DFT results

a-InGaZnO4, O atom (bonded to 1 In, 1 Ga and 2 Zn; 3.51 Å from the defect) at interstitial H (charge -1; as a hydroxyl; nearest metals Zn at 2.2 Å, Zn at 2.3 Å, Ga at 2.4 Å, In at 2.7 Å and In at 3.0 Å)
functional: HSE06 on r²SCAN geometries
remark: such values missed their lab check; a learned potential made the glass; it may ionize in a larger cell; metals trap two of the electrons, and in HSE06 such forms are almost never as stable as charge +1; includes a lasting rearrangement of the glass
C_Q (e²qQ/h) of ¹⁷O: 2.86 MHz